Task: estimate the PET-OMAD-S (machine-learned potential) result for rhombohedral AuRb₂Cs₃Sb₂ [R3̄m, No. 166].
Answer: V/N 41.2 Å3/atom

Q: What does LAK give for hexagonal titanium monosulfide [P6̄m2, No. 187]?
A: The electronic density of states near the Fermi level (within about 0.4 eV) is 0.232 states/eV per atom.

Task: estimate the hybrid DFT (HSE06) result for YCu4Ga [Cmmm].
Answer: electronic density of states near the Fermi level (within about 0.4 eV) 0.362 states/eV per atom

Q: What does DFT (r2SCAN) give for a neutral Ni antisite on the Si site (NiSi) in tetragonal NiCoCaSi₂ [I4̄m2, No. 119] (25-atom cell)?
A: The average outward movement of the atoms coordinating the defect site is -0.007 Å and the largest displacement magnitude among host-lattice atoms is 0.058 Å.